{"compound": "Ga2 Hf1 N2 V3", "space_group": "P3m1, no. 156", "method": "HSE06 hybrid DFT", "remark": "doubtful: it includes the strain energy of another functional's geometry", "formation energy per atom [eV/atom]": -0.8}
{"compound": "Ag1 Ni1 Sn1", "space_group": "P4/nmm, no. 129", "method": "SCAN", "remark": "doubtful: it includes the strain energy of another functional's geometry", "formation energy per atom [eV/atom]": 0.0}
{"compound": "Al1 Au3", "space_group": "P63/mmc, no. 194", "method": "MS0", "formation energy per atom [eV/atom]": -0.3}
{"compound": "Ba2 Na1 Sr1", "space_group": "F-43m, no. 216", "method": "HSE06 hybrid DFT", "formation energy per atom [eV/atom]": 0.1}
{"compound": "B1 C1 Cu1 Y1", "space_group": "P4/nmm, no. 129", "method": "vdW-DF-cx", "remark": "doubtful: it includes the strain energy of another functional's geometry", "formation energy per atom [eV/atom]": -0.4}
{"compound": "BaCuO2", "space_group": "P4/mmm", "method": "MACE-MPA-0 (machine-learned potential)", "formation energy per atom [eV/atom]": -1.7}
{"compound": "BaVBiO6", "space_group": "P312", "method": "r2SCAN+D3(BJ)", "formation energy per atom [eV/atom]": -2.1}
{"compound": "As1 Na3", "space_group": "Pm-3m, no. 221", "observed": "As1 Na3 (P63/mmc): formation enthalpy = -217.7 kJ/mol", "method": "PET-OMAD-S (machine-learned potential)", "formation energy per atom [eV/atom]": -0.2}
{"compound": "Mo2 Ni1", "space_group": "I4/mcm, no. 140", "method": "vdW-DF", "formation energy per atom [eV/atom]": 0.1}
{"compound": "FeIn", "space_group": "Pm-3m", "method": "r2SCAN meta-GGA", "formation energy per atom [eV/atom]": 0.4}
{"compound": "S4 Sn1 V1", "space_group": "P2/m, no. 10", "method": "DFT-LDA", "remark": "doubtful: it includes the strain energy of another functional's geometry", "formation energy per atom [eV/atom]": -0.6}
{"compound": "Ni2 Si1", "space_group": "Fm-3m, no. 225", "observed": "Ni2 Si1 (anti-PbCl2 type, low-temperature form, Pnma): formation enthalpy = -132 kJ/mol (298 K)", "method": "RPA@r2SCAN", "formation energy per atom [eV/atom]": -0.3}
{"compound": "Br1 Cl2 Cs3 H3 Rb3", "space_group": "Cm, no. 8", "method": "AM05", "formation energy per atom [eV/atom]": -1.2}
{"compound": "CdZn2Te3", "space_group": "P31m", "method": "PET-OMat-S (machine-learned potential)", "formation energy per atom [eV/atom]": -0.5}
{"compound": "Ba1 Sr1", "space_group": "Cmmm, no. 65", "method": "r2SCAN+D3(BJ)", "formation energy per atom [eV/atom]": 0.0}
{"compound": "YSc2In2N5", "space_group": "C2/m", "method": "PET-OMAD-S (machine-learned potential)", "formation energy per atom [eV/atom]": -1.1}
{"compound": "Cu1 In2", "space_group": "Fm-3m, no. 225", "method": "DFT (PBEsol)", "formation energy per atom [eV/atom]": 0.0}
{"compound": "LaRuSn", "space_group": "P4/nmm", "method": "rev-vdW-DF2", "formation energy per atom [eV/atom]": -0.4}
{"compound": "Hf3V2CN4", "space_group": "P3m1", "method": "r2SCAN meta-GGA", "remark": "doubtful: it includes the strain energy of another functional's geometry", "formation energy per atom [eV/atom]": -1.1}
{"compound": "Al5 As1 P2 Sb2", "space_group": "R3m, no. 160", "method": "DFT-LDA", "remark": "doubtful: it includes the strain energy of another functional's geometry", "formation energy per atom [eV/atom]": -0.3}
{"compound": "Mg1 Se2 Zn1", "space_group": "R-3m, no. 166", "method": "AM05", "formation energy per atom [eV/atom]": -0.8}
{"compound": "Al1 Ca1 Cu1", "space_group": "P-62m, no. 189", "method": "OFR2", "formation energy per atom [eV/atom]": -0.2}
{"compound": "VRh", "space_group": "Pm-3m", "method": "RPA@PBEsol", "remark": "doubtful: it includes the strain energy of another functional's geometry", "formation energy per atom [eV/atom]": -0.2}
{"compound": "N2 Ta1 Ti1", "space_group": "Pmn21, no. 31", "method": "LAK", "remark": "doubtful: it includes the strain energy of another functional's geometry", "formation energy per atom [eV/atom]": -1.1}
{"compound": "Rh3ZnGa2", "space_group": "P4/mmm", "method": "DFT (PBEsol)", "formation energy per atom [eV/atom]": -0.7}
{"compound": "Bi3 Ga4 In1 P2", "space_group": "I-4m2, no. 119", "method": "MACE-MPA-0 (machine-learned potential)", "formation energy per atom [eV/atom]": -0.1}
{"compound": "Ba1 H1 Li1 O1", "space_group": "P4/nmm, no. 129", "method": "DFT-LDA", "remark": "doubtful: it includes the strain energy of another functional's geometry", "formation energy per atom [eV/atom]": -1.7}
{"compound": "C3 Cr4 N1 Ti4", "space_group": "I4mm, no. 107", "method": "DFT (PBEsol)", "formation energy per atom [eV/atom]": -0.8}
{"compound": "S1 Te1 V1", "space_group": "R-3m, no. 166", "method": "rVV10", "formation energy per atom [eV/atom]": -0.6}
{"compound": "Be1 K2 P2 Rb2", "space_group": "R-3m, no. 166", "method": "PET-OMAD-S (machine-learned potential)", "formation energy per atom [eV/atom]": -0.3}
{"compound": "Ag2CdSnSe4", "space_group": "I-42m", "observed": "Ag2CdSnSe4 (orthorhombic, Cmc21): formation enthalpy = -300.8 kJ/mol (298 K, EMF)", "method": "DFT (PBEsol)", "formation energy per atom [eV/atom]": -0.3}
{"compound": "Cu1 Ru1 Sc1 Zr1", "space_group": "F-43m, no. 216", "method": "DFT (PBEsol)", "formation energy per atom [eV/atom]": -0.4}